Simulation summary

Pb3CdSSe3, sheet by BEEF-vdW (remark: doubtful) -> ionization potential 4.8 eV
Mg2 Se1 Te1 (11-20) surface (R-3m), 10.0 Å thick film by MS2 -> ionization potential 4.8 eV
Ce2O2S (P-3m1), (11-20) surface, 3.9 Å film by MS0 -> ionization potential 2.2 eV
Br1 Cl3 Cs4 (100) surface (I4/mmm), 3.5 Å thick film by r²SCAN -> ionization potential 5.7 eV
Ba2 Co1 N2 (001) surface (I4/mmm), 12.7 Å thick film by HSE -> ionization potential 1.8 eV
Cd6 S1 Se4 Te1 (100) surface (C2), 12.9 Å thick film by HSE -> ionization potential 6.2 eV
CuSnSbSe3 (P21/m), (001) surface, 8.7 Å film by r²SCAN -> ionization potential 4.7 eV
orthorhombic TlO4Cl (001) surface (Pnma), 7.5 Å thick film by DFT-LDA -> ionization potential 7.5 eV
B3 AlAs (110) surface, 8.0 Å thick film by r²SCAN -> ionization potential 5.7 eV; vs measured: AlAs (F-43m): ionisation energy 6 eV
alpha-NaVO3 (001) surface, 11.1 Å thick film by r²SCAN -> ionization potential 7.1 eV
Sr2CaIn2As4 (C2/m), (110) surface, 8.1 Å film by mTASK -> ionization potential 4.0 eV
Mg2CdZn2Te5 (I-4m2), (100) surface, 6.7 Å film by r²SCAN -> ionization potential 5.5 eV
Cd1 Pb3 Se1 Te3 (010) surface (Amm2), 17.6 Å thick film by HSE -> ionization potential 4.8 eV
Al4 As5 Ga1 (100) surface (I-4m2), 4.0 Å thick film by HSE -> ionization potential 6.1 eV
Sb1 Sc1 Se2 Te1 (Cm), freestanding sheet, layer count 2 by HSE06+D3(BJ) (remark: doubtful) -> ionization potential 4.9 eV
Bi2 Sb2 Se3 Te3 (P2/m), freestanding sheet, thickness 1 layer by HISS+SOC -> ionization potential 5.7 eV
Cd5 S4 Te1 (100) surface (I-4m2), 4.2 Å thick film by HSE12 -> ionization potential 5.9 eV
Cu2 Hf1 S4 Tl2 (010) surface (C2/m), 3.7 Å thick film by HSE -> ionization potential 5.8 eV
Ga2 In1 Sb3 (110) surface (Cmc21), 8.6 Å thick film by HSE -> ionization potential 5.1 eV
In3GaSe4 (Cm), sheet, 2 layers by rVV10 (remark: doubtful) -> ionization potential 5.7 eV
Ge2 Si3 (110) surface (C2/c), 9.3 Å film with H-terminated surfaces by HSEsol -> ionization potential 5.1 eV
C1 Hf2 N4 (11-20) surface (P-3m1), 8.8 Å thick film by r²SCAN -> ionization potential 5.1 eV
MoSeTe (Pnnm), sheet, 2 layers by OFR2 -> ionization potential 5.0 eV
Mg1 O4 W1 (C2/c), freestanding sheet, layer count 2 by OFR2 -> ionization potential 8.2 eV
Cu2GeS2Te (Imm2), (100) surface, 3.9 Å film by HSE -> ionization potential 5.4 eV
I2 La2 Pb1 (R-3m), freestanding sheet, layer count 2 by r2SCAN+D3(BJ) -> ionization potential 4.5 eV
Hg2 Se4 Te1 Zn3 (010) surface (R3m), 8.4 Å thick film by rev-vdW-DF2 -> ionization potential 5.5 eV
Na4 O5 U1 (001) surface (I4/m), 6.9 Å thick film by HISS+SOC -> ionization potential 5.1 eV
Sr2AlBiO6 (I4/m), (100) surface, 5.6 Å film by HSE -> ionization potential 6.0 eV
Ir1 La2 O6 Zn1 (010) surface (P21/c), 11.5 Å thick film by HSE -> ionization potential 5.3 eV
Ca2 Mo1 N3 (100) surface (P-1), 9.8 Å thick film by r²SCAN -> ionization potential 2.7 eV
Co1 Cu1 H6 K2 (11-20) surface (P-3m1), 11.1 Å thick film by HLE17 -> ionization potential 4.5 eV